Within HSE06 on r2SCAN+rVV10 geometries, strontium replacing hafnium paired with a vacancy of oxygen at the 180-degree domain wall on (010) in polar orthorhombic (Pca21) HfO2 (wall conserving the tetragonal pattern and polar-layer registry, q = 0 complex involving a 3-coordinate O site, at (0, 0, 0) and (0.25, -0.25, 0.25) in the paraelectric parent cell, one per 53 Å² of wall) (remark: not checked against measurements; the defect partly reverses its neighbours; the defect changes its form as the wall passes; a layer can be half reversed, so the wall's places are only nominal) is found to have an energy of attraction between the defect and the domain wall (negative if they repel) of 0.597 eV.
lanthanum replacing hafnium paired with a vacancy of oxygen at the 180-degree domain wall on (100) in polar orthorhombic (Pca21) HfO2 (wall conserving the tetragonal pattern and polar-layer registry, q = +1 complex involving a 3-coordinate O site, at (0.5, 0, 0.5) and (0.25, -0.25, 0.25) in the paraelectric parent cell, one per 51 Å² of wall) was studied in PBEsol on r2SCAN+rVV10 geometries (remark: not checked against measurements; the defect changes its form as the wall passes; a layer can be half reversed, so the wall's places are only nominal; the wall slides freely from some places; the fixed cell favours places midway through a step; uncorrected for its images' field, which can attract the wall), where its energy of attraction between the defect and the domain wall (negative if they repel) equals 0.316 eV.
lanthanum replacing hafnium paired with a vacancy of oxygen at the 180-degree domain wall on (100) in polar orthorhombic (Pca21) Hf0.5Zr0.5O2 (reversal of the tetragonal pattern without a polar-layer shift, cations ordered on alternate planes normal to c, one defect of charge +1 per 51 Å² of wall, at (0, 0, 0) and (0.25, -0.25, -0.25) of the nonpolar prototype cell, O site in 3-fold coordination) was studied in HSE06 on r2SCAN+rVV10 geometries (remark: not checked against measurements; the defect partly reverses its neighbours; the defect changes its form as the wall passes; a layer can be half reversed, so the wall's places are only nominal; the wall doesn't stay at some places; the wall slides freely from some places; uncorrected for its images' field, which can attract the wall), where its energy of attraction between the defect and the domain wall (negative if they repel) equals 0.954 eV.
aluminum replacing hafnium paired with a vacancy of oxygen at the 180-degree domain wall on (010) in polar orthorhombic (Pca21) Hf0.5Zr0.5O2 (with the tetragonal pattern reversed and the polar layers in register, which is locally Pbca, cations ordered in planes that alternate along c, charge +1, defect at (0, 0, 0) and (0.25, -0.25, 0.25) of the non-polar parent's cell, 3-fold O site, one defect per 53 Å² of wall) was studied in PBEsol on r2SCAN+rVV10 geometries (remark: not checked against measurements; uncorrected for its images' field, which can attract the wall), where its energy of attraction between the defect and the domain wall (negative if they repel) equals -0.002 eV and its abs(E_domain 1 − E_domain 2) of the defect equals 0.001 eV.
Y-doped 180° (010) domain wall (Y on the Hf site) in the polar orthorhombic Pca2_1 phase of HfO2 (with the tetragonal pattern reversed and the polar layers in register, which is locally Pbca, at +1% biaxial strain across the polar axis, charge -1, defect at (0, 0, 0) of the non-polar parent's cell, one defect per 53 Å² of wall) was studied in LDA on r2SCAN+rVV10 geometries (remark: not checked against measurements; uncorrected for its images' field, which can attract the wall), where its energy of attraction between the defect and the domain wall (negative if they repel) equals 0.041 eV and its abs(E_domain 1 − E_domain 2) of the defect equals 0.000 eV.
Within HSE06 on r2SCAN+rVV10 geometries, Si-doped 180° (100) domain wall (Si on the Zr site) in the polar orthorhombic Pca2_1 phase of ZrO2 (wall without tetragonal-mode reversal or polar-layer shift, one q = 0 defect per 51 Å² of wall, located at (0, 0, 0) in the non-polar parent cell) (remark: not checked against measurements; the defect partly reverses its neighbours; the two domains differ here, though by symmetry they shouldn't; the wall slides freely from some places; the fixed cell favours places midway through a step) is found to have an energy of attraction between the defect and the domain wall (negative if they repel) of 0.262 eV.
Hf_Al at the 180° domain wall parallel to (21-30) in hexagonal wurtzite AlN (IDB* structure, kink-kink separation 2.5 cells, kink-mediated wall motion using the existing kinks, defect charge state q = +1, areal density 1/(123 Å²) on the wall) was studied in HSE06 on r2SCAN+rVV10 geometries (remark: not checked against measurements; uncorrected for its images' field, which can attract the wall), where its energy of attraction between the defect and the domain wall (negative if they repel) equals 0.055 eV and its abs(E_domain 1 − E_domain 2) of the defect equals 0.000 eV.
Y_Al at the 180° domain wall parallel to (10-10) in hexagonal wurtzite AlN (IDB* boundary (zigzag), defect carrying charge 0, sheet density of one defect per 93 Å²) was studied in LDA on r2SCAN+rVV10 geometries (remark: not checked against measurements), where its energy of attraction between the defect and the domain wall (negative if they repel) equals 0.081 eV and its abs(E_domain 1 − E_domain 2) of the defect equals 0.000 eV.